{"formula": "Fe2CrO5", "sg": "C2/c", "case": "neutral Fe vacancy, 48-atom simulation cell", "xc": "DFT-PBEsol", "density of states within about 0.4 eV of the Fermi energy [states/eV per atom]": 0.679, "spin polarization ratio near the Fermi energy [%]": -0.60, "total magnetic moment per cell [μB]": 2.405, "maximum site-projected spin moment [μB]": 1.969}
{"formula": "VWSn", "sg": "I4/mmm", "case": "(110) surface, 4.5 Å film", "xc": "HISS", "remark": "doubtful: it includes the strain energy of another functional's geometry", "surface energy γ [J/m^2]": 1.69}